{"compound": "elementary step CH3NH2* + * → CH3NH* + H* on Ru(10-15)", "method": "harmonic transition-state theory on optB88-vdW//rev-vdW-DF2", "remark": "the same calculation in rev-vdW-DF2 missed its lab check on barriers", "log₁₀ of the forward rate constant kf (s⁻¹) at 200 °C": 4.8, "log₁₀ of the forward rate constant kf (s⁻¹) at 300 °C": 6.2, "log₁₀ of the forward rate constant kf (s⁻¹) at 400 °C": 7.2, "log10 of the reverse reaction rate per site in s⁻¹ at unit coverages and 300 °C": 0.8, "log10 of the reactive uptake coefficient per gas-surface collision at T = 300 °C": 0.0}
{"compound": "elementary step H2O* + Br* → HBr* + OH* on Mo(321)", "method": "harmonic transition-state theory on RPBE//rev-vdW-DF2", "log10(kf/s⁻¹) at 200 °C, per site at unit coverages": 0.4, "log10(kf/s⁻¹) at 300 °C, per site at unit coverages": 2.4, "log10(kf/s⁻¹) at 400 °C, per site at unit coverages": 3.8, "log10 of the reverse reaction rate per site in s⁻¹ at unit coverages and 300 °C": 11.4}
{"compound": "reaction Rh(cod)(Cp)* → Rh(cod)* + (Cp)* on Rh(111)", "system": "cod: 1,5-cyclooctadiene", "method": "harmonic transition-state theory on rev-vdW-DF2", "remark": "this method missed its lab check on barriers; the path may rise further; only an estimate, as no saddle converged", "log₁₀ of the forward rate constant kf (s⁻¹) at 200 °C": 7.8, "log₁₀ of the forward rate constant kf (s⁻¹) at 300 °C": 8.6, "log₁₀ of the forward rate constant kf (s⁻¹) at 400 °C": 9.2, "log10 of the reverse reaction rate per site in s⁻¹ at unit coverages and 300 °C": -9.4, "log10 of the reactive uptake coefficient per gas-surface collision at T = 300 °C": 0.0}